Within HSE12s, Hg4S2SeTe in Pm, #6 is found to have an energy of mixing ΔE_mix (reference states: Hg4S3Te and Hg4Se3Te, both in space group Amm2) of 4.679 meV per atom.